PBEsol run on Y2Pd6In (space group P-3m1) finished: elastic constant C33 = 152.7 GPa, elastic constant C44 = 8.35 GPa, Poisson's ratio (Hill average) = 0.419
PBEsol run on MgSc4PdCu2 (space group R-3m, rhombohedral) finished: elastic constant C33 = 141.8 GPa, elastic constant C44 = 27.75 GPa, Poisson's ratio (Hill average) = 0.331, longitudinal speed of sound in a polycrystal = 5.062 km/s, transverse speed of sound in a polycrystal = 2.543 km/s, elastic Debye temperature = 323.6 K
PBEsol run on NbIr8 (space group I4/mmm, tetragonal) finished: elastic constant C33 = 583.3 GPa, elastic constant C44 = 266.6 GPa, Poisson's ratio (Hill average) = 0.245, longitudinal speed of sound in a polycrystal = 5.611 km/s, transverse speed of sound in a polycrystal = 3.259 km/s, elastic Debye temperature = 443.1 K
HSE06 run on RhPt4Cu7 (space group P-3m1, trigonal) finished: elastic constant C33 = 286.8 GPa, elastic constant C44 = 51.86 GPa, Poisson's ratio (Hill average) = 0.321
PBEsol run on Rh4PtGa5 (space group P4/mmm, tetragonal) finished: elastic constant C33 = 225.1 GPa, elastic constant C44 = 57.04 GPa, Poisson's ratio (Hill average) = 0.391, longitudinal speed of sound in a polycrystal = 4.839 km/s, transverse speed of sound in a polycrystal = 2.051 km/s, elastic Debye temperature = 288.6 K
PBEsol run on Pd5Ag4Zn (space group P4/mmm, tetragonal) finished: elastic constant C33 = 183.8 GPa, elastic constant C44 = 82.89 GPa, Poisson's ratio (Hill average) = 0.363, longitudinal speed of sound in a polycrystal = 4.423 km/s, transverse speed of sound in a polycrystal = 2.050 km/s, elastic Debye temperature = 277.8 K
PBEsol run on Sr2CaAg3 (space group P-3m1, trigonal) finished: elastic constant C33 = 61.14 GPa, elastic constant C44 = 15.67 GPa, Poisson's ratio (Hill average) = 0.295, longitudinal speed of sound in a polycrystal = 3.240 km/s, transverse speed of sound in a polycrystal = 1.746 km/s, elastic Debye temperature = 193.6 K
PBEsol run on YSc2Pd3 (space group P4/mmm, tetragonal) finished: elastic constant C33 = 169.3 GPa, elastic constant C44 = 39.38 GPa, Poisson's ratio (Hill average) = 0.349, longitudinal speed of sound in a polycrystal = 4.708 km/s, transverse speed of sound in a polycrystal = 2.265 km/s, elastic Debye temperature = 286.6 K
PBEsol run on Y2PTe (space group R-3m, rhombohedral) finished: elastic constant C33 = 126.4 GPa, elastic constant C44 = 65.49 GPa, Poisson's ratio (Hill average) = 0.241
PBEsol run on La5Se4S (space group I4/mmm, tetragonal) finished: elastic constant C33 = 200.2 GPa, elastic constant C44 = 18.20 GPa, Poisson's ratio (Hill average) = 0.299, longitudinal speed of sound in a polycrystal = 4.451 km/s, transverse speed of sound in a polycrystal = 2.382 km/s, elastic Debye temperature = 264.9 K
PBEsol run on Sc2ZrGa2 (space group P4/mbm, tetragonal) finished: elastic constant C33 = 116.5 GPa, elastic constant C44 = 65.48 GPa, Poisson's ratio (Hill average) = 0.268, longitudinal speed of sound in a polycrystal = 5.386 km/s, transverse speed of sound in a polycrystal = 3.034 km/s, elastic Debye temperature = 373.9 K
PBEsol run on MgZn2WN4 (space group I-42m, tetragonal) finished: elastic constant C33 = 189.7 GPa, elastic constant C44 = 81.29 GPa, Poisson's ratio (Hill average) = 0.315, longitudinal speed of sound in a polycrystal = 5.913 km/s, transverse speed of sound in a polycrystal = 3.075 km/s, elastic Debye temperature = 444.1 K
PBEsol run on Hf2InAl (space group P4/mmm) finished: elastic constant C33 = 177.8 GPa, elastic constant C44 = 81.27 GPa, Poisson's ratio (Hill average) = 0.292, longitudinal speed of sound in a polycrystal = 4.175 km/s, transverse speed of sound in a polycrystal = 2.264 km/s, elastic Debye temperature = 279.3 K
PBEsol run on SrRu2GeAs (space group I4mm, tetragonal) finished: elastic constant C33 = 118.6 GPa, elastic constant C44 = 60.56 GPa, Poisson's ratio (Hill average) = 0.237, longitudinal speed of sound in a polycrystal = 4.827 km/s, transverse speed of sound in a polycrystal = 2.835 km/s, elastic Debye temperature = 352.9 K
HSE06 run on Hf4PtPd (space group P4/mmm, tetragonal) finished: elastic constant C33 = 156.7 GPa, elastic constant C44 = 72.24 GPa, Poisson's ratio (Hill average) = 0.326
PBEsol run on Ti3AgTe6 (space group R-3, rhombohedral) finished: elastic constant C33 = 49.34 GPa, elastic constant C44 = 24.15 GPa, Poisson's ratio (Hill average) = 0.265, longitudinal speed of sound in a polycrystal = 3.353 km/s, transverse speed of sound in a polycrystal = 1.896 km/s, elastic Debye temperature = 214.0 K
PBEsol run on AuCuIn2Te4 (space group I-4) finished: elastic constant C33 = 65.39 GPa, elastic constant C44 = 25.41 GPa, Poisson's ratio (Hill average) = 0.340
PBEsol run on Ti2PdCu2 (space group P4/nmm) finished: elastic constant C33 = 260.7 GPa, elastic constant C44 = 88.65 GPa, Poisson's ratio (Hill average) = 0.327
PBEsol run on YGa2 (space group P6/mmm) finished: elastic constant C33 = 103.9 GPa, elastic constant C44 = 63.37 GPa, Poisson's ratio (Hill average) = 0.203, longitudinal speed of sound in a polycrystal = 5.093 km/s, transverse speed of sound in a polycrystal = 3.107 km/s, elastic Debye temperature = 375.1 K
PBEsol run on Rb2WClBr5 (space group I4mm, tetragonal) finished: elastic constant C33 = 20.68 GPa, elastic constant C44 = 9.40 GPa, Poisson's ratio (Hill average) = 0.283, longitudinal speed of sound in a polycrystal = 2.240 km/s, transverse speed of sound in a polycrystal = 1.233 km/s, elastic Debye temperature = 131.4 K
PBEsol run on Mg4Rh5Ge (space group P4/mmm, tetragonal) finished: elastic constant C33 = 198.2 GPa, elastic constant C44 = 75.90 GPa, Poisson's ratio (Hill average) = 0.288, longitudinal speed of sound in a polycrystal = 5.445 km/s, transverse speed of sound in a polycrystal = 2.972 km/s, elastic Debye temperature = 405.8 K
PBEsol run on Ta4Nb3C7 (space group R-3m) finished: elastic constant C33 = 571.3 GPa, elastic constant C44 = 268.6 GPa, Poisson's ratio (Hill average) = 0.225
GFN1-xTB (tight binding) run on LiAg3Cl4 (space group I-42m, tetragonal) finished: elastic constant C33 = 42.43 GPa, elastic constant C44 = 7.28 GPa, Poisson's ratio (Hill average) = 0.433, longitudinal speed of sound in a polycrystal = 3.366 km/s, transverse speed of sound in a polycrystal = 1.159 km/s, elastic Debye temperature = 135.0 K
PBEsol run on BaRhAg2In4 (space group R-3m, rhombohedral) finished: elastic constant C33 = 71.56 GPa, elastic constant C44 = 27.30 GPa, Poisson's ratio (Hill average) = 0.325, longitudinal speed of sound in a polycrystal = 3.383 km/s, transverse speed of sound in a polycrystal = 1.724 km/s, elastic Debye temperature = 200.7 K
PBEsol run on V4Mo5 (space group I4/mmm, tetragonal) finished: elastic constant C33 = 440.3 GPa, elastic constant C44 = 74.26 GPa, Poisson's ratio (Hill average) = 0.325, longitudinal speed of sound in a polycrystal = 6.504 km/s, transverse speed of sound in a polycrystal = 3.311 km/s, elastic Debye temperature = 456.3 K
PBEsol run on SrCaRh2Ge2 (space group P4mm, tetragonal) finished: elastic constant C33 = 39.09 GPa, elastic constant C44 = 33.93 GPa, Poisson's ratio (Hill average) = 0.224
r2SCAN run on Hf2Co3Al (space group P63/mmc) finished: elastic constant C33 = 324.3 GPa, elastic constant C44 = 43.29 GPa, Poisson's ratio (Hill average) = 0.312, longitudinal speed of sound in a polycrystal = 5.101 km/s, transverse speed of sound in a polycrystal = 2.667 km/s, elastic Debye temperature = 369.8 K
PBEsol run on SrRh3Zn2 (space group P6/mmm, hexagonal) finished: elastic constant C33 = 243.7 GPa, elastic constant C44 = 63.03 GPa, Poisson's ratio (Hill average) = 0.317, longitudinal speed of sound in a polycrystal = 4.893 km/s, transverse speed of sound in a polycrystal = 2.535 km/s, elastic Debye temperature = 328.2 K
r2SCAN run on Cd2GeSiP4 (space group I-4) finished: elastic constant C33 = 105.0 GPa, elastic constant C44 = 55.67 GPa, Poisson's ratio (Hill average) = 0.278, longitudinal speed of sound in a polycrystal = 5.590 km/s, transverse speed of sound in a polycrystal = 3.100 km/s, elastic Debye temperature = 367.9 K
PBEsol run on Ga2SnTe (space group I-42d, tetragonal) finished: elastic constant C33 = 65.23 GPa, elastic constant C44 = 29.89 GPa, Poisson's ratio (Hill average) = 0.268
PBEsol run on Sc2Co3Ga (space group P63/mmc, hexagonal) finished: elastic constant C33 = 268.8 GPa, elastic constant C44 = 43.12 GPa, Poisson's ratio (Hill average) = 0.319, longitudinal speed of sound in a polycrystal = 5.948 km/s, transverse speed of sound in a polycrystal = 3.065 km/s, elastic Debye temperature = 428.2 K
PBEsol run on Cs4KAu5 (space group P4/mmm, tetragonal) finished: elastic constant C33 = 24.89 GPa, elastic constant C44 = 10.00 GPa, Poisson's ratio (Hill average) = 0.263, longitudinal speed of sound in a polycrystal = 1.914 km/s, transverse speed of sound in a polycrystal = 1.085 km/s, elastic Debye temperature = 110.0 K